Computed values

At the HSE06 level, AlC₃Nb₄ MAX phase shows a computed band gap of 0.00 eV. Measurements on it find a band gap of 0 eV (Ti4AlN3 type, metallic, no gap).
According to HSE06, Mg7Cu8CdP8 in Pm has a computed band gap of 0.36 eV.
According to GW (G0W0@HSE06), BiCa₆Cu₆P₄Sb in #38 (start: HSE06) has a computed band gap of 0.51 eV.
According to r2SCAN, ThCN in C2/m has a computed band gap of 1.83 eV.
At the HSE06 level, KNb3O8 in Pmmn shows a computed band gap of 4.19 eV. Experiment gives KNb3O8 (Cmcm) an optical gap of 3.06 eV (solid-state synthesis, photocatalyst powder).
According to HSE06, LiAlS2 in R-3m has a computed band gap of 3.49 eV.
At the HSE06 level, K₃NaO₆Sn₂ in #12 shows a computed band gap of 4.34 eV.
At the HSE06 level, H₂LiP₃ in #9 shows a computed band gap of 2.89 eV.
At the HSE06 level, Ca3MgSe4 in Cmmm shows a computed band gap of 3.11 eV.
According to HSE06, CaSnTe₂ in #141 has a computed band gap of 1.09 eV.
According to HSE06, BiF₆InOZn in #14 has a computed band gap of 3.49 eV.
According to r2SCAN+rVV10, Ba₇Ga₃ in #186 has a computed band gap of 0.00 eV.